When Na-doped polar orthorhombic HfO<sub>2</sub> (Pca2₁) with Na on 6.25% of cation sites and charge-compensating vacancies on 4.69% of O sites (unstressed, disorder represented by a single Hf<sub>30</sub>Na<sub>2</sub>O<sub>61</sub> quasirandom cell) is calculated with r2SCAN+rVV10, the mean Born effective charge of Na is 1.13 e, the mean Born effective charge of Hf is 5.12 e and the mean Born effective charge of O is -2.55 e.